With RPBE//rev-vdW-DF2, we obtain for the surface step SiH4* + Cl* → SiH3* + HCl* on the (110) face of molybdenum (remark: not checked against measurements) a surface reaction energy ΔE, each adsorbate in its own cell of 1.91 eV.
Calculations on TaI* + * → Ta* + I* on Al-terminated Al3Ta(110), with * a surface site with rev-vdW-DF2 (remark: this method puts whole depositions too far uphill) yield a surface reaction energy ΔE, each adsorbate in its own cell of 0.67 eV.